Simulation summary

compound & space group & system & functional & remark & result \\
\hline
Mg2CdSe3 & #36 & - & r2SCAN+rVV10 & - & bulk modulus B 52 GPa \\
YAg2 (1 0 3) & #139 & - & r2SCAN+rVV10 & - & vacuum work function 3.78 eV \\
LaNi4Pt (0 1 0) & #65 & - & r2SCAN & - & ΔE_ads of undissociated H2O at the r²SCAN level -0.81 eV \\
CoTcSb2O6 (1 1 1) & #15 & - & r2SCAN+U & - & H2O adsorption energy at a metal or metalloid cation site -1.05 eV; CO adsorption energy at a metal or metalloid cation site -0.99 eV; cation-site adsorption energy of CO relative to that of H2O 0.06 eV \\
Sn5Se4 & P21/c & - & r2SCAN+rVV10 & - & ρ_calc 5.82 g/cc; formation energy with respect to competing phases 97 meV atom⁻¹; atomization energy per atom 3.45 eV/atom \\
YMn2Ge2 (1 0 3) & #139 & - & r2SCAN & - & vacuum work function 3.92 eV \\
UWO5 & #17 & - & r2SCAN & - & bulk modulus B 143 GPa \\
CdSnAsP & Cc & - & HSE06 & - & calculated band gap 0.73 eV \\
Cd2Ga2O5 & #61 & - & r2SCAN & - & magnetic moment 0.00 Bohr magnetons per atom \\
Ca8Bi5As & I-4 & - & r2SCAN+rVV10 & - & formation energy -1.07 eV/atom \\
Pr2NiGa12 (1 0 2) & #125 & spin-unpolarized & r2SCAN & perhaps lowered by a distortion & surface energy per unit area 0.98 J/m2 \\
Li2CdSiO4 & Pmn21 & (010) surface & r2SCAN & - & surface energy per unit area 0.56 J/m2 \\